Computed values

At the phonons alone in r2SCAN, at 300 K level, trigonal In2Se (P-3m1, trigonal) (spin-orbit: if heavy) shows a phonon contribution to the electrical resistivity at 300 K at the r2SCAN level, with any spin-orbit coupling (SOC) correction included of 39.30 μΩ·cm and an electron mean free path λ at 300 K (r2SCAN, with any SOC correction) of 5.9 nm.